DFT results

HISS gives an O vacancy near the amorphous Al₂O₃/β-Ga₂O₃(-201) interface (6.0 Å deep, β-Ga₂O₃ side of interface 1) (remark: one site in one model; the same calculation in HSE06 missed its lab check) a Fermi-level position of the +2/0 charge-state crossover above the β-Ga₂O₃ VBM of 3.96 eV.

HISS predicts that C on O's site near the interface of amorphous SiO2 on β-Ga2O3(-201) (3.2 Å deep, β-Ga₂O₃ side of interface 1) (remark: one site in one model; includes a wider rearrangement of the stack; an unsure charge correction; its depth differs with its charge; the same calculation in HSE06 missed its lab check) has a Fermi-level position of the +6/+4 charge-state crossover above the β-Ga₂O₃ VBM of 2.62 eV.